[HSE06 ΔSCF on r²SCAN+rVV10 geometries] fluorinated monoclinic HfO2(-111), with 18.3 F per nm², surface Hf atom (bonded to 4 F and 4 O; 2.2 Å below the adsorbate-free surface's top heavy atom) beside intact adsorbed SiH3(NiPr2), coverage 0.76 per nm² (remark: its lab check passed, but had no case like this; the surface is metastable, as it has a lower form; a bond of the surface opens; less sure, as electrons probably drifted into a level that the hole pulls down; less sure for a transition metal in a compound): E_B(Hf 4f7/2) − E_B(substrate Hf 4f7/2) = 1.00 eV